When the etch step (*N)3SiF + FNO(g) → (*N)2SiF2 + *N(NO) (FNO breaking the Si-N back bond) on amorphous Si3N4 with 4.3 × 10¹⁴ F/cm² and 4.3 × 10¹⁴ NH/cm² (reacting Si: initial d(Si-F) = 1.58 Å, d(Si-N) = 1.73, 1.77, 1.80 Å, 1.77 Å bond broken, 1.16 nm² supercell) is calculated with r2SCAN+rVV10 (remark: its edge-sharing tetrahedra may be unusually reactive; one patch of a glass that a learned potential made; one site of one small amorphous model; the surface is metastable, as it has a lower form), the zero-point energy difference, product minus isolated reactants is 0.09 eV. We ran hybrid DFT (HSE06) on a substitutional P impurity at the Si site paired with interstitial H in zircon (ZrSiO4) (most stable geometry for each charge state) (remark: the pair may not be bound; not checked against measurements) and found that its P_min (q = +2, EF at VBM), lowest principal value of the elastic dipole tensor Pij (P > 0 for expansion) is -1.3 eV, its intermediate principal value of the elastic dipole tensor (positive = expansive) for charge state +2, Fermi level at the VBM is -0.2 eV and its highest principal component of the elastic dipole tensor, P_max (charge state +2, Fermi level at the valence band maximum, positive for expansion of the host) is 5.5 eV. We ran a collision-limit estimate on r2SCAN-D4//PBE0-D3(BJ) with Lindemann falloff on the gas-phase reaction IrCl3 → IrCl2 + Cl (remark: not checked against measurements; spin-orbit coupling is treated only roughly) and found that its log10(k_max / s⁻¹) at 300 °C in 100 Pa N2, with k_max an upper bound on the rate constant is -11.1. When the reaction Pt(CH3)3(Cp)* → Pt(CH3)3* + (Cp)* on Si-terminated PtSi(011) (axes b < a < c) precovered with 5.7 I per nm² (supercell area of 1.58 nm²) is calculated with RPBE//rev-vdW-DF2 (remark: the surface itself rearranges; the layer rearranges into a higher form than its reference, and a lower one may exist; the clean surface's value is doubtful; it binds differently on the clean surface), the change in apparent activation energy relative to the clean surface, both measured from the gas phase is 1.67 eV.